Computed values

Ac1 Cu1 Sb2 (P4/nmm) / r2SCAN+rVV10 / calculated E_g: 0.0 eV